{"formula": "bare Ru(0001)", "case": "C atom (in C4H9S; bonded to 2 H and 2 C; one of 2 alike) of reacted BuSH (split into C4H9S (on Ru) and H (on Ru)), coverage 0.99 per nm²", "xc": "PBEsol ΔSCF on r2SCAN+rVV10 geometries", "remark": "not checked against measurements; other products may be lower", "core-level C 1s binding-energy shift (relative to C bonded to 2 H and 2 C in gaseous BuSH, 1.52 and 1.53 Å from its heavy neighbours, after adding the adsorbate-free surface's work function) [eV]": -1.14}
{"formula": "GaEt3 adsorbed on bare NiSi(010), in the setting Pnma, whose b is the shortest axis", "case": "coverage 0.89 per nm², reacted: split into GaC2H5 (on Ni) and 2 × C2H5 (on Si), 2 Ga-C bonds opened", "xc": "r2SCAN+rVV10", "remark": "not checked against measurements; the thin slab distorts; the surface is metastable, as it has a lower form; other products may be lower", "energy of reactive adsorption from the gas phase, negative for exothermic adsorption [eV]": -3.49}
{"formula": "hydroxylated α-quartz SiO2(0001) surface with a geminal silanol density of 9.7 OH/nm²", "case": "etch step (*O)2SiF(OH) + HF(g) + HF(g) → (*O)SiF2(OH) + *OH + HF(g) (HF breaking the Si-O back bond, with a second HF as the proton's relay), lateral cell area of 1.44 nm²", "xc": "transition-state theory on ωB97M-V//r2SCAN+rVV10", "remark": "r2SCAN+rVV10 missed its lab check on barriers; a higher saddle may lie on the way; the saddle may be that of another motion", "log10 k (k in s⁻¹) at 25 °C, starting from the adsorbed state": -14.9, "log10 k (k in s⁻¹) at 250 °C, starting from the adsorbed state": -3.3, "log10 k (k in s⁻¹) at 600 °C, starting from the adsorbed state": 2.8}
{"formula": "aqueous cleavage of the Ga-O bond of Ga(OH)2(H2O)-OZn(OH)(H2O)2 (a cluster model of an oxide of In, Ga, Zn or Sn, such as IGZO or ITO) by HF2⁻", "case": "explicit solvation by 3 further H2O, 1 mol dm⁻³ etchant, mechanism in which the metal first coordinates the new ligand", "xc": "ωB97M-V/SMD//B3LYP-D4", "remark": "this method missed its lab check; includes the metal's uptake of water; the metal may hold too few waters; forms with a further bridge, which can be much lower, were left out", "reactant-complex free energy at 25 °C, referenced to the free reactants [kJ/mol]": -20.1, "relative Gibbs energy of TS1 (Ga-F formation, 25 °C, separated reactants taken as zero) [kJ/mol]": -4.1, "relative free energy of the pre-cleavage intermediate carrying a new non-aqua ligand on the metal (25 °C, sum of isolated reactants set to zero) [kJ/mol]": -13.6, "Gibbs free energy of TS2 (Ga–O bond cleavage) relative to the separated reactants at 25 °C [kJ/mol]": 5.0, "Gibbs free energy of the product complex relative to the separated reactants at 25 °C [kJ/mol]": -7.8}
{"formula": "amorphous 5:1:3 indium-gallium-zinc oxide", "case": "O atom (bonded to 1 Ga and 2 Zn; 3.32 Å from the defect) at interstitial H (charge -1; as a hydroxyl; nearest metals Zn at 2.3 Å, Zn at 2.6 Å, Zn at 2.6 Å, In at 2.7 Å and Ga at 3.0 Å)", "xc": "r2SCAN", "remark": "not checked against measurements; a learned potential made the glass; it may ionize in a larger cell; metals trap two of the electrons, and in HSE06 such forms are almost never as stable as charge +1; without the cell's charged background, about 0.2 eV higher per unit of positive charge; with the core hole its sign may differ", "ΔE_B(O 1s, initial state) with respect to the pristine-film O average [eV]": 0.60, "O 1s BE shift (initial state only, same atom, defective minus pristine) [eV]": -0.09}
{"formula": "monoclinic (P21/c) ZrO2 with Y on 12.5% of the cation sites and Nb on 12.5% of the cation sites", "case": "stress-free, one quasi-random Zr24Y4Nb4O64 cell", "xc": "HSE06", "remark": "not checked against measurements", "theoretical E_gap (counting any defect levels) [eV]": 4.50}
{"formula": "polar orthorhombic (Pca21) ZrO2 with Ti on 12.5% of the cation sites", "case": "(001) film at -2% biaxial strain, one quasi-random Zr28Ti4O64 cell", "xc": "r2SCAN+rVV10", "average Z*_Born(Ti) [e]": 5.28, "average Z*_Born(Zr) [e]": 5.42, "average Z*_Born(O) [e]": -2.70}
{"formula": "bcc W(110)/TiN(111)/bcc W(110) junction with 11 atomic layers of N-terminated rock-salt TiN", "case": "bottom-up layer order, 10:9:10 surface-cell ratio, up to 1.3% applied strain, close-packed rows parallel", "xc": "r2SCAN", "remark": "an idealized interface", "d_int (lower W to TiN) [Å]": 1.25, "shortest W–N interatomic distance at the lower W/TiN interface [Å]": 2.08, "shortest W–Ti interatomic distance at the lower W/TiN interface [Å]": 2.95}
{"formula": "amorphous InGaZnO4 of low density (5.24 g/cm³)", "case": "O atom (neighbours Zn at 1.95 Å (which has 4 O), Zn at 1.97 Å (4 O), In at 2.12 Å (6 O), In at 2.37 Å (6 O); 2.49 Å from the defect) at interstitial H (charge 0; as H on metal; nearest metals Zn at 1.8 Å, In at 2.4 Å, Zn at 2.6 Å, In at 2.7 Å and Zn at 2.8 Å)", "xc": "HSE06 on r2SCAN geometries", "remark": "a learned potential made the glass; the structure isn't a minimum in HSE06; this form is never the stable one in HSE06", "site-projected s spin magnetisation (PAW sphere) [electrons]": 0.004, "spin-up minus spin-down p occupancy of the atom's PAW sphere [electrons]": 0.086}
{"formula": "bixbyite In2O3", "sg": "Ia-3", "case": "vacancy of O next to a vacancy of O, net spin 1 μB at charge +3 and 0 μB at charge +2, in a metastable form at charge +3", "xc": "HSE06", "remark": "one charge is never the lowest (negative U); the pair isn't bound at some charges", "(3+/2+) CTL above the VBM [eV]": 1.26, "(3+/2+) CTL below the CBM [eV]": 1.35}
{"formula": "BN surface species on an MoSi2(112) slab (tetragonal, Si-terminated)", "xc": "optB88-vdW//rev-vdW-DF2", "remark": "the same calculation in rev-vdW-DF2 missed its lab check", "E_form (ref. BH3(g), NH3(g), H2(g)) [eV]": -0.54}
{"formula": "hydroxylated monoclinic ZrO2(-111), with 4.5 bridging OH per nm²", "case": "HfCl4 adsorbed on a full inhibitor layer of butylphosphonic acid (bound by BuPO3H2 + OH* → PC4H10O3* + H2O; 4.5 per nm²), less one molecule per cell,, 1.33 nm² cell", "xc": "transition-state theory on ωB97M-V//r2SCAN+rVV10", "remark": "not checked against measurements; a better pose may have been missed; the reference layer relaxed to a lower form; with estimated vibrations", "base-10 logarithm of the rate constant for desorption of the intact molecule in s⁻¹ at 150 °C": 11.6, "base-10 logarithm of the rate constant for desorption of the intact molecule in s⁻¹ at 250 °C": 12.6}
{"formula": "surface reaction H2O(ads) + I(ads) → HI(ads) + OH(ads) on Ni(111)", "xc": "RPBE//rev-vdW-DF2", "remark": "not checked against measurements", "ΔE_rxn (species adsorbed separately) [eV]": 1.72}
{"formula": "Ge in place of one Rh atom 1.8 Å below the Rh(100) surface", "xc": "rev-vdW-DF2", "remark": "this method missed its lab check on pure metals", "reaction energy ΔE for host + Ge(s) → Ge-substituted host + Rh(s) [eV]": -0.74, "solute segregation energy (zero at the corresponding site 3.7 Å deep, negative where this site is more stable) [eV]": -0.18}
{"formula": "amorphous Si3N4 bearing 4.3 NH2 groups and 4.3 NH groups per square nanometer", "case": "Cl atom (bonded to 3 F, and to N of the surface) of intact adsorbed ClF3, adsorbed at an areal density of 0.86/nm²", "xc": "r2SCAN ΔSCF on r2SCAN+rVV10 geometries", "remark": "its lab check passed, but had no case like this; one small patch, and a learned potential made the glass; the surface is metastable, as it has a lower form; at best metastable, as a reacted form is lower; less sure, as electrons probably drifted into a level that the hole pulls down", "binding energy E_b of the chlorine 2p3/2 level with respect to the vacuum level of the surface without adsorbates (calibrated to one measured line) [eV]": 207.14}
{"formula": "silicon-I", "case": "Ga-Sn pair (Ga_Si–Sn_Si), charge 0, spin 1/2, about C3v symmetry, nucleus: Si with 4 Si at 2.35 to 2.36 Å, 5.94 Å from the atom with the most spin, mean of 3 alike", "xc": "HSE06", "remark": "probably depends on the cell's size; the isotropic part lacks core polarization", "eigenvalue of A(²⁹Si) closest to zero [MHz]": -1.17, "intermediate-magnitude principal value of the ²⁹Si hyperfine tensor [MHz]": -1.44, "²⁹Si A-tensor eigenvalue of greatest magnitude [MHz]": -6.66}